First-principles data

At the r²SCAN+SOC level, SrPtGe$_3$ (I4mm) (5 GPa) shows an average DOS within approximately ±0.2 eV of the Fermi level of 0.290 states/eV per atom.

According to r2SCAN meta-GGA, WRu (R3) has an average DOS within approximately ±0.2 eV of the Fermi level of 0.862 states/eV per atom.

According to r²SCAN+rVV10, PtMn$_3$B$_2$ (Fmm2) has an average DOS within approximately ±0.2 eV of the Fermi level of 0.577 states/eV per atom, a spin polarization near the Fermi level of -27.75 % and a maximum local spin moment of 3.175 μ_B.

At the WC level, Cu7Al (P-6m2) (on the lattice of Zn7Al) shows an average DOS within approximately ±0.2 eV of the Fermi level of 0.309 states/eV per atom.

According to r2SCAN meta-GGA, Zr2RuSi2 (Immm) (-0.5% uniaxial strain along [001]) has an average DOS within approximately ±0.2 eV of the Fermi level of 0.518 states/eV per atom, an E$_{strain}$ of 0.370 meV per atom and a longitudinal stress in uniaxial tension (+) or compression (−) of -1.449 GPa.

At the LDA (VWN) level, MoAg$_3$ (Pmmm) shows an average DOS within approximately ±0.2 eV of the Fermi level of 0.724 states/eV per atom.

According to r2SCAN meta-GGA, La5Si (Cmmm) has an average DOS within approximately ±0.2 eV of the Fermi level of 1.242 states/eV per atom, a direction-averaged Drude plasma frequency of 3.790 eV and an orientationally averaged ρλ figure of merit of 13.56 10⁻¹⁶ Ω m².

At the GGA-PBEsol level, Ti$_3$Cu$_3$SiGe$_2$ (P-62m) (in the unit cell of Sc$_3$Cu$_3$SiGe$_2$) shows an average DOS within approximately ±0.2 eV of the Fermi level of 0.901 states/eV per atom.

At the vdW-DF-cx level, MoV$_2$S$_6$ (R-3) shows an average DOS within approximately ±0.2 eV of the Fermi level of 0.561 states/eV per atom.

According to GGA-PBEsol, Pt5AlP (P4/mmm) has an average DOS within approximately ±0.2 eV of the Fermi level of 0.146 states/eV per atom.

According to SCAN, MgNiCuZn (F-43m) (10 GPa) has an average DOS within approximately ±0.2 eV of the Fermi level of 0.385 states/eV per atom and a ⟨v$_F$⟩ of 8.234 10⁵ m/s.

At the GGA-PBEsol level, VMo$_3$ (Fm-3m) shows an average DOS within approximately ±0.2 eV of the Fermi level of 0.538 states/eV per atom, a ⟨v$_F$⟩ of 6.544 10⁵ m/s, a G$_{Hill}$ of 112.3 GPa, a VRH-averaged elastic modulus E of 295.0 GPa, a C$_{11}$ of 470.7 GPa and a C$_{12}$ of 160.7 GPa.

At the SG4 level, TlIrTe$_2$ (P-3m1) (in the unit cell of KIrTe$_2$) shows an average DOS within approximately ±0.2 eV of the Fermi level of 0.280 states/eV per atom and a ⟨v$_F$⟩ of 4.483 10⁵ m/s.

At the HSE06 hybrid DFT level, NbPdGa (P6$_3$/mmc) shows an average DOS within approximately ±0.2 eV of the Fermi level of 0.599 states/eV per atom.

According to DFT-LDA, 1T-CrTe2 (P-3m1) has an average DOS within approximately ±0.2 eV of the Fermi level of 0.500 states/eV per atom, a ⟨v$_F$⟩ of 5.123 10⁵ m/s, a spin polarization near the Fermi level of 56.84 % and a maximum local spin moment of 2.325 μ_B.

According to DFT-LDA, MgNi$_3$S$_4$ (P-43m) (under +4.5% shear between [001] and [110]) has an average DOS within approximately ±0.2 eV of the Fermi level of 0.800 states/eV per atom, an E$_{strain}$ of 2.412 meV per atom and a τ of 1.071 GPa.

According to HSEsol+SOC, ZrVB$_4$ (P6/mmm) (in the unit cell of TaVB$_4$) has an average DOS within approximately ±0.2 eV of the Fermi level of 0.229 states/eV per atom.

At the rMS-RPBEl level, SrNiRuGe2 (I-4m2) (+3% biaxial strain in the (001) plane) shows an average DOS within approximately ±0.2 eV of the Fermi level of 0.497 states/eV per atom, an E$_{strain}$ of 15.35 meV per atom and an average in-plane stress (σ$_{xx}$ + σ$_{yy}$)/2 (tensile > 0) of 4.240 GPa.

According to HSE06 hybrid DFT, SrFeCoSi2 (I-4m2) (+2.25% biaxial strain in the (001) plane, other dimensions held) has an average DOS within approximately ±0.2 eV of the Fermi level of 0.289 states/eV per atom, an E$_{strain}$ of 15.22 meV per atom and an average in-plane stress (σ$_{xx}$ + σ$_{yy}$)/2 (tensile > 0) of 6.218 GPa.

According to DFT-LDA, ZrPtS$_3$Te (P3m1) has an average DOS within approximately ±0.2 eV of the Fermi level of 0.190 states/eV per atom.

At the GGA-PBEsol level, Ni$_7$Al (I4/mmm) ((100) in-plane biaxial strain of +0.75%) shows an average DOS within approximately ±0.2 eV of the Fermi level of 1.283 states/eV per atom, a spin polarization near the Fermi level of -68.00 %, a maximum local spin moment of 0.479 μ_B, an E$_{strain}$ of 0.944 meV per atom and an average in-plane stress (σ$_{xx}$ + σ$_{yy}$)/2 (tensile > 0) of 1.826 GPa.

According to GGA-PBEsol, IrPtCu$_2$ (P4mm) has an average DOS within approximately ±0.2 eV of the Fermi level of 0.984 states/eV per atom, a ⟨v$_F$⟩ of 3.219 10⁵ m/s, a G$_{Hill}$ of 92.10 GPa, a VRH-averaged elastic modulus E of 244.4 GPa, a C$_{11}$ of 392.8 GPa and a C$_{12}$ of 153.9 GPa.

According to MS1, Ti$_3$VC$_2$Sn$_2$ (P3m1) has an average DOS within approximately ±0.2 eV of the Fermi level of 0.538 states/eV per atom.

At the DFT-LDA level, SnPbSi2Te6 (P312) shows an average DOS within approximately ±0.2 eV of the Fermi level of 0.391 states/eV per atom.